solid As4O6 (SMILES O1[As]2O[As]3O[As]1O[As](O2)O3), molecular crystal, space group Fd-3m, 2 formula units per primitive cell / rev-vdW-DF2 (remark: this method missed its lab check on differences between like compounds; melting and decomposition are ignored; this functional's sublimation energies depend on the pseudopotentials) / common logarithm of the equilibrium vapor pressure in Pa at 25 °C -6.3 / common logarithm of the equilibrium vapor pressure in Pa at 175 °C 0.7 / common logarithm of the equilibrium vapor pressure in Pa at 225 °C 2.1 / common logarithm of the equilibrium vapor pressure in Pa at 275 °C 3.3 / solid–vapour equilibrium temperature at 1 Torr 498 K
hydroxylated wurtzite ZnO(0001), with 5.6 bridging OH per nm², Zn atom (in C2H5Zn; bonded to C, and to 2 O of the surface) of the adsorbed product of the step O-H* + ZnEt2 → O-ZnEt* + C2H6, coverage 0.92 per nm² / r2SCAN on r2SCAN+rVV10 geometries (remark: the slab has an unscreened polarization field; the product may have lower forms) / ground-state QTAIM charge of Zn 0.99 e / q_Bader(Zn) with the core hole (hole charge included) 1.54 e / screening electrons gained by the adsorbate with the core hole (Bader count, which overstates charge transfer) 0.27